monoclinic ScHOSe [P2_1/m, monoclinic] by r2SCAN meta-GGA -> ρ_calc 4.066 g cm⁻³, mean nearest-neighbour (NN) spacing 1.699 Å, lattice parameter a 5.449 Å, lattice parameter b 3.756 Å, unit cell dimension c 6.150 Å, lattice angle β of the conventional cell 113.8 deg
rhombohedral InKSe2 [R-3m, rhombohedral] by DFT (PBEsol) -> ρ_calc 4.830 g cm⁻³, mean nearest-neighbour (NN) spacing 2.899 Å, lattice parameter a 4.048 Å, unit cell dimension c 22.67 Å, avg. NN distance at the K site (6 neighbors) 3.262 Å
tetragonal IrCrCaGe2 [I-4m2, tetragonal] by DFT (PBEsol) -> ρ_calc 8.124 g cm⁻³, mean nearest-neighbour (NN) spacing 2.591 Å, lattice parameter a 4.066 Å, unit cell dimension c 10.62 Å, avg. NN distance at the Cr site (4 neighbors) 2.451 Å
rhombohedral Pb2RuCaO6 [R-3, rhombohedral], R-3 chemical order, 50% hetero-pairs by r2SCAN meta-GGA -> ρ_calc 7.776 g cm⁻³, mean nearest-neighbour (NN) spacing 2.081 Å, lattice parameter a 5.936 Å, unit cell dimension c 27.36 Å